DFT results

## CHf2Mg [P6_3/mmc], lattice parameters set to MgTi2C values
LDA results
electronic density of states near the Fermi level (within about 0.2 eV): 0.754 states/eV per atom